Calculated properties

Compound	System	Method	Remark	¹⁷O quadrupolar coupling constant C_Q [MHz]	EFG asymmetry parameter η
a-InGaZnO₄ at a low density of 5.53 g/cm³	O atom (bonded to 3 In and 1 Zn; 3.69 Å from the defect) at interstitial H (charge -1; as a hydroxyl; nearest metals In at 2.6 Å, In at 2.7 Å, In at 2.9 Å, Ga at 3.1 Å and In at 3.3 Å)	r2SCAN meta-GGA	such values missed their lab check; a learned potential made the glass; metals trap two of the electrons, and in HSE06 such forms are almost never as stable as charge +1	2.04	0.61